Computed values

We ran HSE06 on r2SCAN geometries on an O atom (bonded to 2 In, 1 Ga and 1 Zn; 3.15 Å from the defect) at an O vacancy holding two H (charge 0; as two H on metals; the missing O was bonded to 1 Ga and 3 Zn; nearest metals Zn at 1.7 Å, Zn at 1.9 Å, Zn at 2.5 Å, Ga at 3.1 Å and In at 3.4 Å) in InGaZnO4 in the amorphous phase (remark: such values missed their lab check; a learned potential made the glass) and found that its ¹⁷O quadrupolar coupling constant C_Q is -3.10 MHz.